Simulation summary

Fe$_{4}$NiAl$_{5}$ (Pmmm, No. 47) / DFT (r2SCAN) / volume per atom: 12 A^3/atom